Simulation summary

## Ni2TiSn (Fm-3m, #225), r2SCAN structure
LAK results
remark: the lattice has imaginary phonons at 295 K in one or more functionals
Fermi velocity averaged over the Fermi surface: 3.70 ×10⁵ m/s

## ZrSi2-type LuGe2, r2SCAN structure, axes c < a < b
r2SCAN + spin-orbit coupling results
Fermi velocity averaged over the Fermi surface: 8.72 ×10⁵ m/s